{"formula": "LaRuGeN", "sg": "P4/nmm, no. 129", "xc": "HSE06", "stiffness matrix element C33 [GPa]": 266.6, "stiffness matrix element C44 [GPa]": 71.99, "ν_VRH": 0.327, "polycrystalline longitudinal sound velocity [km s⁻¹]": 5.290, "polycrystalline shear wave velocity [km s⁻¹]": 2.682, "elastic Debye temperature θD [K]": 345.8}